Calculated properties

## SrVO5SeF [Pbca, orthorhombic], native fluorine interstitial (F_i)
r²SCAN with HSE06 band edges results
trap level Et − Ev (+/0): 2.35 eV
trap depth Ec − Et (+/0): 2.13 eV
trap level Et − Ev (0/−): 2.66 eV
trap depth Ec − Et (0/−): 1.82 eV